Calculations on P substituting for Si (site 1 of 5) in Ge3Si5 in P3m1 (under -3% of biaxial strain in the (0001) plane, 1 in 20) with SevenNet-l3i5 (machine-learned potential) yield a substitutional energy of 0.17 eV.
With HSE06 hybrid DFT, we obtain for In4AlP4As in Cm a calculated widest band gap in the vicinity of the Fermi level of 1.389 eV and a calculated E_LUMO − E_HOMO of 1.389 eV.
Calculations on Sb substituting for Te (site 1 of 4) in WMoTe4 in P21/m (12.5% Sb) with PBE+D3(BJ) yield an a of 6.377 angstrom, a lattice constant b of 3.457 angstrom, a lattice parameter c of 13.08 angstrom, an average nearest-neighbor distance at the 3-coordinate dopant site of 2.829 angstrom and a change in average atomic volume of -1.193 %.
Calculations on Ge2AsP in Cm, #8 with PBE+D3(BJ) (remark: doubtful: the gap is so narrow that the bands may be inverted) yield a harmonic mean of the directional hole effective masses of 0.290 mₑ.
With DFT (PBEsol), we obtain for fcc lanthanum in Fm-3m, #225 an electronic density of states near the Fermi level (within about 0.4 eV) of 1.641 states/eV per atom.
Calculations on a NbTi2N3(001) slab in I4/mmm, #139 (19.2 Å thick) with DFT (PBEsol) yield an average nearest-neighbour interatomic distance of 2.088 angstrom, a slab thickness d between the centres of the outermost atoms of 17.30 angstrom and a minimum nearest-neighbour distance of 2.038 angstrom.
Calculations on zinc-blende mercury telluride with DFT (PBEsol) (remark: doubtful) yield a longitudinal acoustic velocity (polycrystalline average) of 2.695 km/s, a transverse wave speed cT in a polycrystalline solid of 1.205 km/s and a Debye temperature ΘD from the average sound velocity of 124.3 K. In the lab, it shows a longitudinal speed of sound of 2.76 km/s (298 K) and a Debye temperature of 141.5 K.
Calculations on V substituting for Cr (6-fold site) in Cr2F5 in C2/c (1 in 8) with DFT-LDA yield a cell spin magnetic moment of 27 μ_B and a highest spin magnetic moment among all atomic sites of 2.851 μ_B.